Simulation summary

Crystal, System, Method, Remark, XPS chemical shift of Hf 4f7/2 from the substrate component [eV]
bare monoclinic HfO2(-111), "surface Hf atom (bonded to 6 O, and to F of the adsorbate; 1.1 Å below the adsorbate-free surface's top heavy atom) beside intact adsorbed ClF3, coverage 0.76 per nm²", PBEsol ΔSCF on r2SCAN+rVV10 geometries, "its lab check passed, but had no case like this; at best metastable, as a reacted form is lower; less sure for a transition metal in a compound", 0.26